Simulation summary

hexagonal tantalum rhenium silicide Ta₂Re₃Si (P6₃/mmc) / DFT-r2SCAN / V/N: 15.6 Å³/atom
monoclinic Bi₇Cu₈Au(P₂Se₆)₈ (C2) / HSE06+D3 / V/N: 23.2 Å³/atom
Ti2In2N (R-3m) / DFT-r2SCAN / V/N: 16.5 Å³/atom
Ba2ZnNiO5 (P-62m) / r2SCAN+U / V/N: 14.8 Å³/atom
rhombohedral sodium lithium scandium telluride NaLiSc₂Te₄ (R3̄m) / r2SCAN+rVV10 / V/N: 27.1 Å³/atom
Er3Pt4 (R-3) / DFT-r2SCAN / V/N: 19.7 Å³/atom
tetragonal intermetallic TaMo₄ (I4/m) / DFT-r2SCAN / V/N: 16.0 Å³/atom
rhombohedral zinc indium gallium sulfide Zn₄In₅Ga₃S₁₆ (R3̄m) / DFT-r2SCAN / V/N: 20.4 Å³/atom
cubic thorium zirconium oxide ThZrO₄ (Fd3̄m) / DFT-r2SCAN / V/N: 12.8 Å³/atom
orthorhombic zirconium gallium silicide Zr₄GaSi₇ (Imm2) / DFT-r2SCAN / V/N: 16.9 Å³/atom
tetragonal Na₃LiMg₂Zn₂F₁₂ (I4₁/acd) / DFT-r2SCAN / V/N: 12.2 Å³/atom
monoclinic HfGe₃O₈ (P2/c) / DFT-r2SCAN / V/N: 10.4 Å³/atom
cubic platinum silver phosphide Pt₃Ag₂P (P4₃32) / DFT-PBEsol / V/N: 15.5 Å³/atom
orthorhombic intermetallic Ni₂VPb (Cmcm) / DFT-r2SCAN / V/N: 16.2 Å³/atom
orthorhombic Ga₄As₂S₃ (Cmc2₁) / r2SCAN+rVV10 / V/N: 22.5 Å³/atom
orthorhombic intermetallic CeCoGa (Pnma) / DFT-r2SCAN / V/N: 17.9 Å³/atom
orthorhombic cesium lanthanum telluride CsLaTe₂ (Cmcm) / r2SCAN+rVV10 / V/N: 41.9 Å³/atom
tetragonal intermetallic Gd₂Os (I4/mmm) / r2SCAN+rVV10 / V/N: 25.6 Å³/atom
monoclinic GdCu₈Mg₃Si₄PTe₃Se₁₂ (Pm) / HSEsol / V/N: 22.7 Å³/atom
orthorhombic intermetallic LiRh₃Ga₂ (Cmmm) / DFT-r2SCAN / V/N: 13.1 Å³/atom
tetragonal cesium gallium aluminum telluride Cs₂GaAlTe₄ (I4̄2m) / r2SCAN+rVV10 / V/N: 36.5 Å³/atom
Cs3Li2CuSeS2 (P21/m) / rev-vdW-DF2 / V/N: 28.2 Å³/atom
orthorhombic yttrium gallium carbide YGaC (Cmcm) / DFT-r2SCAN / V/N: 16.0 Å³/atom
cubic intermetallic TbCu₄Cd (F4̄3m) / DFT-r2SCAN / V/N: 15.2 Å³/atom